Calculated properties

compound & symmetry & functional & remark & K/G & speed of sound (longitudinal) [km s⁻¹] & transverse elastic wave velocity v$_t$ [km s⁻¹] & average speed of sound [km s⁻¹] & θ$_D$ [K] & minimum phonon thermal conductivity [W/(m K)] \\
\hline
Rh$_2$PdIn$_3$ & P4/mmm & r2SCAN meta-GGA & metallic, and in good metals electrons carry most of the heat & 3.30 & 4.52 & 2.10 & 2.36 & 275 & 0.74 \\